{"compound": "IrHgIn3", "space_group": "Pm-3m", "method": "r²SCAN", "per-atom electron population of the occupied Ir(5d) states": 8.1, "occupied Ir 5d band centre relative to EF [eV]": -2.95, "per-atom electron population of the occupied Hg(5d) states": 10, "occupied Hg 5d band centre relative to EF [eV]": -7.20, "per-atom electron population of the occupied In(5s) states": 1.4, "occupied In 5s band centre relative to EF [eV]": -5.29}